{"compound": "hydroxylated rutile SnO2(110), with 4.7 terminal OH and 4.7 bridging OH per nm²", "system": "ordered monolayer of the aminosilane C10H17NSi (O-H* + R-SiMe2(NMe2) → O-SiMe2R* + HNMe2, R = phenyl), 2.33 molecules per square nanometre, with 1 in the computational cell", "method": "rev-vdW-DF2", "remark": "this kind of calculation missed its lab check; sensitive to the slab's thickness; such tilts were far too large", "tail-group tilt (from surface normal) [deg]": 44}
{"compound": "amorphous Al2O3 between Mo(110) electrodes with 6.2 more O per nm²", "system": "added B atom (bonded to 1 O at 1.37 Å and 4 Mo at 2.17 to 2.58 Å; 1.2 Å outside the electrode's outer plane) at interstitial B (1.2 Å outside the electrode's outer plane) in a stack", "method": "LAK ΔSCF on r2SCAN geometries", "remark": "atoms' shifts narrowly missed their lab check; one small model of the interface; the stack has a lower, rebuilt form; includes a wider rearrangement of the stack; atoms move off their sites; the oxide's binding energies are probably too high", "Fermi-level-referenced B 1s binding energy (calibrated with one measured line) [eV]": 188.45}
{"compound": "amorphous In-Zn oxide (In:Zn = 1:5)", "system": "O atom (bonded to 1 In and 3 Zn; to 1 In and 2 Zn without the defect; 2.71 Å from the defect) at interstitial H (charge +1; as a hydroxyl; nearest metals Zn at 2.2 Å, Zn at 2.4 Å, Zn at 2.6 Å, Zn at 2.7 Å and In at 2.8 Å)", "method": "r2SCAN", "remark": "not checked against measurements; a learned potential made the glass; without the cell's charged background, about 0.2 eV higher per unit of positive charge; with the core hole its sign may differ", "O 1s XPS binding energy shift (initial-state approximation) referenced to the mean of all O sites in the defect-free film [eV]": 0.01, "O 1s BE shift (initial state only, same atom, defective minus pristine) [eV]": 0.09}
{"compound": "gaseous TiFCl3", "system": "name: trichlorofluorotitanium", "method": "binary-encounter-Bethe (BEB) theory on G0W0 levels//ωB97X-D3(BJ)", "remark": "not checked against measurements", "peak value of the total electron ionisation cross-section Q_ion [Å²]": 14.0, "electron ionization (EI) cross-section peak energy [eV]": 77}
{"compound": "gaseous CuCp(PF3)", "system": "name: (cyclopentadienyl)(trifluorophosphine)copper", "method": "binary-encounter-Bethe (BEB) theory on G0W0 levels//ωB97X-D3(BJ)", "remark": "not checked against measurements", "peak value of the total electron ionisation cross-section Q_ion [Å²]": 20.9, "electron ionization (EI) cross-section peak energy [eV]": 92}
{"compound": "perovskite-phase SrTiO₃ with Ba occupying 4 of the Sr sites and Zr occupying 4 of the Ti sites in 8 formula units", "system": "single stress-free SQS, space group P1, pseudocubic axes a ≤ b ≤ c, single-domain response at 0 K and constant strain", "method": "PBEsol", "remark": "the same calculation in r2SCAN+rVV10 missed its lab check; the cell is polar, so this may be a frozen ferroelectric's response; omits the quantum motion that keeps real SrTiO3 non-polar", "lowest principal static k-value": 57.7, "principal static dielectric constant ε_2 (ε_1 ≤ ε_2 ≤ ε_3)": 67.2, "static relative permittivity ε_r (maximum principal value)": 80.1}
{"compound": "amorphous indium gallium zinc oxide with an atomic ratio of In:Ga:Zn = 4:2:3", "system": "In atom (bonded to 5 O and 1 H; to 5 O without the defect; 2.08 Å from the defect) at an O vacancy holding one H (charge -1; as H on metal; the missing O was bonded to 3 In and 1 Zn; nearest metals In at 2.0 Å, In at 2.0 Å, Zn at 2.3 Å, In at 2.7 Å and Zn at 3.2 Å)", "method": "r2SCAN", "remark": "not checked against measurements; a learned potential made the glass; it may ionize in a larger cell; metals trap two of the electrons, and in HSE06 such forms are almost never as stable as charge +1; without the cell's charged background, about 0.2 eV higher per unit of positive charge; with the core hole its sign may differ", "In 1s XPS binding energy shift (initial-state approximation) referenced to the mean of all In sites in the defect-free film [eV]": -0.42, "In 1s BE shift (initial state only, same atom, defective minus pristine) [eV]": -0.20}
{"compound": "trigonal yttrium oxide fluoride", "system": "Cr in an interstitial position (Crᵢ)", "method": "r2SCAN", "closest chromium–oxygen distance, charge state +5 [Å]": 1.66, "closest chromium–oxygen distance, charge state +4 [Å]": 1.90, "closest chromium–oxygen distance, charge state +3 [Å]": 2.05, "closest chromium–oxygen distance, charge state +2 [Å]": 1.99, "closest chromium–oxygen distance, charge state +1 [Å]": 2.20, "closest chromium–oxygen distance, charge state 0 [Å]": 2.19}
{"compound": "hexagonal lanthanum(III) oxide", "system": "vacancy–Zr complex (V(O)–Zr(La)), charge -2, spin 3/2, on the O site with 4 La at a mean 2.39 Å, about C3v symmetry, nucleus: O with 1 Zr at 2.06 Å and 3 La at 2.41 to 2.61 Å, 2.61 Å from the atom with the most spin, mean of 3 alike", "method": "HSE06", "oxygen-17 hyperfine interaction tensor eigenvalue closest to zero [MHz]": 0.80, "¹⁷O principal hyperfine coupling constant (middle by magnitude) [MHz]": -1.76, "principal component of A(¹⁷O) with the largest absolute value [MHz]": -4.07, "core-polarization contribution to the ¹⁷O isotropic hyperfine coupling constant [MHz]": 1.62}
{"compound": "clean Si(111) 2×2, adatom/rest-atom reconstructed", "system": "surface Si atom (bonded to H and 3 Si; 1.2 Å below the adsorbate-free surface's top heavy atom) beside reacted HF (split into F (on Si) and H (on Si)), adsorbed at a surface density of 0.65 × 10¹⁴ per cm²", "method": "r2SCAN+rVV10", "remark": "the real surface's full reconstruction is left out; other products may be lower", "bond distance R(Si–H) [Å]": 1.50, "minimum bond distance r_min(Si–Si) [Å]": 2.38, "longest Si-Si bond distance [Å]": 2.40}
{"compound": "amorphous In-Ga-Zn oxide (In:Ga:Zn = 2:1:2)", "system": "Ga atom (bonded to 5 O; 3.65 Å from the defect) at an O vacancy holding two H (charge 0; as two H on metals; the missing O was bonded to 2 In and 1 Zn; nearest metals Zn at 2.0 Å, In at 2.1 Å, Zn at 2.9 Å, In at 3.1 Å and Zn at 3.4 Å)", "method": "HSE06 on r2SCAN geometries", "remark": "such values missed their lab check; a learned potential made the glass; includes a lasting rearrangement of the glass", "⁷¹Ga quadrupole coupling constant (C_Q) [MHz]": -14.7}
{"compound": "amorphous Ga-Zn-O with Ga:Zn = 1:5", "system": "O vacancy holding one H (charge 0; as H on metal; the missing O was bonded to 1 Ga and 2 Zn; nearest metals Ga at 1.6 Å, Zn at 1.9 Å, Zn at 1.9 Å, Zn at 2.9 Å and Ga at 3.2 Å)", "method": "LAK on r2SCAN geometries", "remark": "not checked against measurements; a learned potential made the glass; it may ionize in a larger cell; this form is never the stable one in HSE06", "standard deviation σ of the entire In, Ga and H hyperfine pattern in ESR [mT]": 73.2, "rms EPR linewidth ΔB_rms (whole pattern, In, Ga and H hyperfine structure, top-contributing nucleus left out) [mT]": 3.7, "spin PR (fraction of the ~150-atom supercell)": 0.056}
{"compound": "gaseous SCl", "system": "name: sulfur monochloride", "method": "binary-encounter-Bethe (BEB) theory on G0W0 levels//ωB97X-D3(BJ)", "remark": "not checked against measurements", "σ_ion (total, electron impact, 70 eV) [Å²]": 7.14, "σ_ion (total, electron impact, 100 eV) [Å²]": 6.73, "σ_ion (total, electron impact, 200 eV) [Å²]": 5.08, "σ_ion (total, electron impact, 500 eV) [Å²]": 2.86, "σ_ion (total, electron impact, 1000 eV) [Å²]": 1.70}
{"compound": "orthorhombic (Pca2_1) Hf₀.₅Zr₀.₅O₂(001) ferroelectric capacitor with W(110) electrodes at zero bias", "system": "single-domain ordered alloy 8 cation planes thick, atomically sharp interfaces, body-centered cubic tungsten strained to the film, top contact with scandium replacing every outermost cation and 1/2 oxygen removed per replaced cation, polarization measured from cubic fluorite and directed away from that contact", "method": "RPBE on r2SCAN+rVV10 geometries", "remark": "not checked against measurements", "out-of-plane E-field in the film (negative if depolarizing) [MV/cm]": -2.0}
{"compound": "V_O+F near the SiO₂/relaxed Si₀.₅Ge₀.₅(001) interface", "system": "0.0 Å from interface 1 on the amorphous SiO₂ side", "method": "HSE06", "remark": "one site in one model", "total spin magnetic moment (q = +1) [μ_B]": 0.00, "shortest bond length of the F atom, to Si, charge state +1 [Å]": 1.736, "intrinsic atomic orbital charge, F atom, q = +1 [e]": -0.46}
{"compound": "cubic tantalum(IV) carbide", "space_group": "Fm3̄m", "system": "P in an interstitial position (Pᵢ), kick-out configuration with P on the C site, in equilibrium with 1 bar PH₃ and 1 bar H₂, provided no compound precipitates", "method": "PBEsol on rescaled r2SCAN geometries", "remark": "not checked against measurements; the small cell strains the interstitial, raising its energy", "log₁₀ c_eq (dissolved P atoms per host atom, T = 100 °C)": -91.0, "log₁₀ c_eq (dissolved P atoms per host atom, T = 400 °C)": -49.8, "log₁₀ c_eq (dissolved P atoms per host atom, T = 800 °C)": -30.5}